HoTaO4 (P2/c) by r2SCAN -> elastic constant C44 64.9 GPa, elastic constant C55 78.1 GPa, elastic constant C66 76.9 GPa, elastic constant C15 19.8 GPa, elastic constant C25 -7.0 GPa, elastic constant C35 13.8 GPa